crystal; symmetry; system; functional; result
Se2I; No. 12; -; GW (G₀W₀@r2SCAN); calculated minimum direct energy gap 1.467 eV
NbFeIrNi; No. 47; parallel spin configuration; MS0; magnetization M 0.38 μ_B/atom
Ag2CdSiSe4; No. 121; -; PET-MAD-S 1.6 (machine-learned potential); lowest zone-center optical phonon frequency (negative if imaginary) 27.32 1/cm
Hf3Ta2WN6; No. 156; -; DFT-PBEsol; average volume per atom 10.8 Å³ per atom
ordered Ba0.75Ca0.25O; No. 65; -; DFT (r2SCAN); "isotropic shear modulus μ (Hill approximation) 41.04 GPa; E_Hill 105.5 GPa; Hill-averaged Poisson ratio 0.285; v_L (polycrystal) 4.978 km/s; transverse sound velocity v_t of the polycrystalline aggregate 2.729 km/s"
Co2C; No. 162; in the Co2N lattice; DFT-PBEsol; N(E) within ~0.2 eV of E_F 1.114 states/eV per atom
PbCd2SeTe2; No. 156; at 1 gigapascals; DFT-PBEsol; average volume per atom 34.5 Å³ per atom
TiNbGe2Si2; No. 22; -; DFT-PBEsol; ΔE_f -0.55 eV per atom